DFT results

Bi4HgAu5Cs5 (C2/m) | r²SCAN | mass per unit volume: 7.12 g/cc | signed distance to the hull of all other phases (positive above): 24 meV per atom | cohesive energy: 2.41 eV/atom
Mg2Ag2SiO5 (Ama2) | r²SCAN | mass per unit volume: 4.94 g/cc | signed distance to the hull of all other phases (positive above): 24 meV per atom | cohesive energy: 4.98 eV/atom